First-principles data

Al₅InCa₄Sr in P-6m2
functional: r2SCAN
states at the Fermi level: 0.49 per eV per atom

Cu4GaP10 in R3m
functional: r2SCAN
bulk modulus: 87 GPa

Rh₉TaSc₂ in P4/mmm
functional: r2SCAN
electrons per atom (filled shells, Sc 3d): 1.8
band centre from the Fermi level (filled shells, Sc 3d): -2.49 eV
electrons per atom (filled shells, Ta 5d): 3.7
band centre from the Fermi level (filled shells, Ta 5d): -3.34 eV
electrons per atom (filled shells, Rh 4d): 8.3
band centre from the Fermi level (filled shells, Rh 4d): -2.67 eV

Zr₄C₂Bi in R-3m
functional: r2SCAN
density: 7.75 g/cm³

cobalt aluminate spinel
functional: r2SCAN+U
formation energy: -2.8 eV per atom
experiment: formation enthalpy -1946.8 kJ/mol, or -2.8825 eV/atom (cubic, 298 K)

Zn₂Ca in P6/mmm
functional: r2SCAN
states at the Fermi level: 0.62 per eV per atom

NaCoRhF6 in P312
functional: r2SCAN+U
nearest neighbours (Rh–F): 1.99 Å
nearest neighbours (Co–F): 2.05 Å
nearest neighbours (Na–F): 2.30 Å

Al₄La₁₇Ge₉N₃₃ in F-43m
functional: r2SCAN
field gradient Vzz (Al): 1.36 ×10²¹ V/m²
field gradient's asymmetry (Al): 0.00
quadrupole coupling size (Al): 4.82 MHz
highest NQR line (Al): 1.45 MHz

PrAgSn in P63mc
functional: r2SCAN
states at the Fermi level: 0.13 per eV per atom

La2GeN in Cmcm
functional: r2SCAN
interband ε2 (0.5 eV): 18
interband ε2 (0.75 eV): 18
interband ε2 (1 eV): 19
interband ε2 (1.25 eV): 20
interband ε2 (1.5 eV): 13
interband ε2 (2 eV): 11

CoZr₂As in P2₁/m
functional: r2SCAN
states at the Fermi level per eV per atom of its element (Zr 4d): 0.68
states at the Fermi level per eV per atom of its element (Co 3d): 0.63
states at the Fermi level per eV per atom of its element (As 4s): 0.010
states at the Fermi level per eV per atom of its element (As 4p): 0.12

AgFr₅PoO₂ in P4/mmm
functional: r2SCAN+rVV10
nearest neighbours (Ag–O): 2.01 Å
nearest neighbours (Fr–O): 2.98 Å
nearest neighbours (Fr–Po): 4.08 Å

Al₂Pd₅Si in Pbam
functional: r2SCAN
nearest neighbours (Pd–Si): 2.38 Å
nearest neighbours (Pd–Al): 2.54 Å

GaSc₄PSe₂ in P2/m
functional: r2SCAN
permittivity at 633 nm (ε1): 3.4
permittivity at 633 nm (ε2): 11

AmRb₂O₄ in I4/mmm
functional: r2SCAN
magnetic moment: 0.0 μB per atom

UO₂Br₂ (uranyl bromide) in Pnma
functional: r2SCAN
volume: 24 Å³ per atom